PBE run on orthorhombic Al₅B₂P₇ (No. 44), +3% (001) biaxial strain, out-of-plane dimension fixed finished: calculated Eg = 0.9 eV
vdW-DF-cx run on rhombohedral CuInF₄ (No. 166) finished: ΔHf = -2.0 eV atom⁻¹
PET-OMat-S (machine-learned potential) run on trigonal CdZnSSe (No. 156), biaxial ε∥ = -1.5%, (0001) plane finished: elastic strain energy = 3.228 meV atom⁻¹, avg. in-plane stress (+ = tension) = -1.413 GPa
SCAN run on cubic SbNa₃ finished: conduction-band effective mass = 0.10 m_0
PBEsol run on Cd2SSe (R3m) finished: calculated smallest direct gap = 0.601 eV
PBEsol run on monoclinic TaNbO₅ (No. 10), biaxial ε∥ = +1.2%, (001) plane finished: calculated smallest direct gap = 2.617 eV
PBE run on corundum-type rhodium sesquioxide, biaxial ε∥ = -0.8%, (0001) plane finished: εzz (z normal to the (0001) plane) = 0.986 %
PBE run on wurtzite boron nitride, biaxial ε∥ = +2.4%, (0001) plane finished: elastic strain energy = 20.00 meV atom⁻¹, avg. in-plane stress (+ = tension) = 22.54 GPa
PBEsol run on monoclinic Y₆ScAlN₈ (No. 12), uniaxially strained by -1% along [001] finished: elastic strain energy = 1.147 meV atom⁻¹, uniaxial stress (tension positive) = -2.704 GPa
PBE+D3 run on beta-indium monoselenide, -4.5% (0001) biaxial strain, out-of-plane dimension fixed finished: hole conductivity effective mass (directional harmonic mean) = 0.369 m_0, elastic strain energy = 35.54 meV atom⁻¹, avg. in-plane stress (+ = tension) = -4.588 GPa [experimental value: unstrained InSe (γ, R3m): hole mass = 0.17 m_e (along c, photoluminescence)]
PET-OMat-S+D3(BJ) (machine-learned potential) run on Y2AlVO7 (Cm) finished: volume = 14 Å^3/atom
PBEsol run on rhombohedral LaYCr₂O₆ (No. 146) (remark: doubtful) finished: conduction-band effective mass = 0.96 m_0
LDA run on HfSiC2 (P-4m2) finished: volume = 13 Å^3/atom
PET-MAD-S 1.6 (machine-learned potential) run on orthorhombic TaWMo₂P₄ (No. 25) finished: ΔHf = -0.7 eV atom⁻¹
PET-MAD-S 1.6 (machine-learned potential) run on GeSi5N8 (I-4) finished: volume = 10 Å^3/atom
MACE-MPA-0 (machine-learned potential) run on monoclinic Al₄PSb₂As (No. 6) finished: volume = 25 Å^3/atom
revTPSS run on monoclinic Zr₆HfGeO₁₆ (No. 5) finished: calculated Eg = 4.2 eV
HSE06 run on monoclinic Sc₂FeAlO₆ (No. 12) finished: calculated Eg = 0.0 eV
PBEsol run on orthorhombic WMoO₆ (No. 74), P = 4.5 GPa finished: volume = 14 Å^3/atom
HSE06@PBE run on zinc blende ZnSe (No. 216), uniaxially strained by -2.4% along [110] finished: calculated smallest direct gap = 2.285 eV [experimental value: unstrained ZnSe (zincblende, F-43m): band gap = 2.71 eV (300 K)]
PBE run on monoclinic Sn₃Ge₃N₈ (No. 5), uniaxially strained by +0.5% along [100] (remark: doubtful) finished: hole conductivity effective mass (directional harmonic mean) = 1.549 m_0
PBEsol run on rhombohedral FeTiO₃ (ferrous titanate) (No. 161), at the lattice parameters of MnTiO₃ finished: net spin moment = 0.0 μ_B/atom
vdW-DF-cx run on tetragonal SnWO₅ (No. 107) finished: volume = 19 Å^3/atom
PBE run on trigonal InGaAlAs₃ (No. 156) (remark: doubtful) finished: Hill shear modulus = 30.48 GPa, Hill-averaged Young's modulus = 77.72 GPa, elastic modulus C11 = 100.0 GPa, elastic modulus C12 = 42.35 GPa, elastic modulus C13 = 28.72 GPa, elastic modulus C33 = 118.8 GPa